Computed values

Crystal	Space group	System	Functional	Result
Ga3AlSb4	Cm	Cm order with 46% unlike pairs	AM05	calculated electronic band gap 0.36 eV
Li<sub>6</sub>NbAsO<sub>8</sub>	#3	-	SevenNet-l3i5 (machine-learned potential)	modulus of rigidity (Hill average) 49.01 GPa; Hill-averaged Young's modulus 123.8 GPa; Poisson's ratio (Hill) 0.264; longitudinal sound speed in the polycrystalline material 6.364 km s⁻¹; transverse elastic wave velocity in the polycrystal 3.607 km s⁻¹; θ<sub>D</sub> from the mean sound velocity 567.9 K